With dielectric-dependent PBE0, we obtain for amorphous Si0.7Ho0.3O1.85 on GaN (remark: a learned potential made the glass; 4f levels left out) a calculated insulator gap of 8.028 eV.